First-principles data

BN in F-43m, Cu on B's site by HSE06 hybrid DFT -> shortest Cu–N bond length, q = +1 1.79 Å, magnitude of the Cu displacement from its lattice site for defect charge +1 0.01 Å, shortest Cu–N bond length, q = 0 1.78 Å, magnitude of the Cu displacement from its lattice site for defect charge 0 0.07 Å, shortest Cu–N bond length, q = -1 1.79 Å, magnitude of the Cu displacement from its lattice site for defect charge -1 0.01 Å
hexagonal indium mononitride, Cu_i center by DD-RSH-CAM -> shortest Cu–N bond length, q = +2 1.99 Å, shortest Cu–N bond length, q = +1 2.08 Å
hexagonal gallium mononitride, Cu_i center by r2SCAN meta-GGA (remark: this charge state isn't settled) -> shortest Cu–N bond length, q = +2 1.96 Å